Calculated properties

trigonal In6GaAlN8 (indium gallium aluminum nitride) (space group P3m1), -1.2% (0001) biaxial strain; r2SCAN meta-GGA; harmonic mean of the directional hole effective masses: 0.251 mₑ; strain energy Es: 4.170 meV atom⁻¹; half-trace of the in-plane stress tensor (compression negative): -3.756 GPa
tetragonal ordered Mg0.25Cd0.75Te (space group P-4m2), at the lattice parameters of MgZn3Te4; TASK; harmonic mean of the directional hole effective masses: 0.325 mₑ
rhombohedral Li3SbS3 (space group R-3), -2% (0001) biaxial strain; r2SCAN meta-GGA; harmonic mean of the directional hole effective masses: 0.764 mₑ; strain energy Es: 3.783 meV atom⁻¹; half-trace of the in-plane stress tensor (compression negative): -1.378 GPa
monoclinic Mg2Cd2Se3Te (space group C2); WC; harmonic mean of the directional hole effective masses: 0.343 mₑ